| Formula | Space group | Theory | Remark | Formation energy per atom [eV per atom] |
|---|---|---|---|---|
| TlGeTe3 | P-31m | r²SCAN | doubtful: it includes the strain energy of another functional's geometry | -0.08 |